Computed values

Compound, Symmetry, System, Method, "Distance from the S atom to its nearest neighbour, O (charge +4) [Å]", Displacement of the S atom from the lattice site (charge +4) [Å]
alpha-Ga2O3, R-3c, S on O's site, DFT-r2SCAN, 1.60, 1.41